First-principles data

| formula | symmetry | case | functional | ²⁷Al C_Q [MHz] | site spin magnetisation (Voronoi-cell integration) [electrons] |
|---|---|---|---|---|---|
| Al1 N1 | - | sulfur–zirconium defect pair (S_N–Zr_Al), charge 0, spin 1, about C3v symmetry, nucleus: Al with 4 N at 1.89 to 1.92 Å, 4.38 Å from the atom with the most spin | DD-PBE0 on HSE06 geometries | 3.38 | 0.010 |
| theta-Al2O3 | C2/m | Hf on Al's site next to Hf on Al's site, charge +1, spin 1/2, on the Al site with 6 O at a mean 1.93 Å and the Al site with 6 O at a mean 1.93 Å, about Cs symmetry, nucleus: Al with 6 O at 1.83 to 2.05 Å, 3.15 Å from the atom with the most spin | r²SCAN on HSE06 geometries | 5.01 | 0.002 |